Zn2CaP2 (P-3m1, no. 164) (keeping the CaZn2As2 lattice) was studied in DFT-PBEsol, where its mean distance to the closest neighbouring atom equals 2.588 Å and its mean distance between the phosphorus site and the 4 closest atoms equals 2.497 Å.

Within DFT-PBE, cubic double perovskite ReCrSr2O6 (+3% (111) biaxial strain, out-of-plane dimension fixed) (remark: doubtful) is found to have a mean distance to the closest neighbouring atom of 2.162 Å, a minimum first-shell distance around O of 1.999 Å and a d_max from O to its first coordination shell of 2.016 Å.

Within DFT-PBEsol, BaLiTeF (P4/nmm) (-2.4% biaxial strain in the (110) plane, other dimensions held) is found to have a mean distance to the closest neighbouring atom of 2.674 Å, a minimum first-shell distance around Ba of 2.621 Å and a d_max from Ba to its first coordination shell of 2.621 Å.

A 2D form of GaBi2SbTe6 was studied in DFT-r2SCAN, where its mean distance to the closest neighbouring atom equals 2.912 Å, its z_max − z_min of the atomic positions equals 7.641 Å, its a equals 4.238 Å, its b lattice parameter equals 7.534 Å and its mean distance between the gallium site and the 6 closest atoms equals 3.015 Å.

Within DFT-PBE, Ni4CoMn3 (Cmmm, no. 65) (+1.6% (001) biaxial strain, out-of-plane dimension fixed) is found to have a mean distance to the closest neighbouring atom of 2.536 Å, a minimum first-shell distance around Co of 2.520 Å and a d_max from Co to its first coordination shell of 2.691 Å.

Within DFT-PBEsol, Ga5As4Sb (Imm2, no. 44) (+1.5% (010) biaxial strain, out-of-plane dimension fixed) is found to have a mean distance to the closest neighbouring atom of 2.486 Å, a minimum first-shell distance around As of 2.467 Å and a d_max from As to its first coordination shell of 2.506 Å.

Within DFT-PBE, SmSbTe (P4/nmm, no. 129) (+3% (110) biaxial strain, out-of-plane dimension fixed) is found to have a mean distance to the closest neighbouring atom of 3.161 Å, a minimum first-shell distance around Sm of 3.189 Å and a d_max from Sm to its first coordination shell of 3.575 Å.

GaInGe (P6_3/mmc, no. 194) (keeping the InAlGe lattice) was studied in DFT-PBEsol, where its mean distance to the closest neighbouring atom equals 2.747 Å and its mean distance between the gallium site and the 3 closest atoms equals 2.510 Å.